First-principles data

Ga4PAs2Sb (space group Pmm2) / r2SCAN meta-GGA / formation energy from the elements: -0.4 eV/atom
ZrTaV2Ge2 (space group P4mm) / PET-OMat-S (machine-learned potential) / cell volume per atom: 16 Å3/atom
Ti5Ta (space group P-62m) / HSE06 hybrid DFT (remark: doubtful: the cell is unstable against strain in DFT) / bulk modulus K: 138 GPa
Si3Ge5 (space group Amm2) / PBEsol+SOC (remark: doubtful: it includes the strain energy of another functional's geometry) / formation energy from the elements: 0.0 eV/atom